Task: estimate the HSE06 hybrid DFT result for a hydrogen–magnesium defect pair (H_{i}–Mg_{C}) in diamond (carbon) (most stable geometry for each charge state) (remark: the spin is unsure; it may have changed its form).
Answer: defect level (+1/0) above E_v with -2% biaxial strain in the (001) plane, in the energetically preferred orientation 0.885 eV

Q: What does r2SCAN meta-GGA give for N at the Cu/rock-salt TaN coincidence interface (Cu(111) ∥ TaN(111), Ta-terminated) (ground-state solute site, one solute per 0.72 nm² of interface, lattice-matched at 13:9 surface cells with a 13.9° twist, TaN strained by -2.3% and -2.3%) (remark: an idealized interface, with no sites tried inside the TaN; the partner has distorted)?
A: The r_min(N–Cu) measured from the solute is 1.96 angstrom, the r_min(N–Ta) measured from the solute is 2.05 angstrom, the nearest N neighbour distance from the N solute is 2.56 angstrom, the Bader charge of solute N is -1.52 e and the Voronoi volume of the N solute is 9.0 Å^3.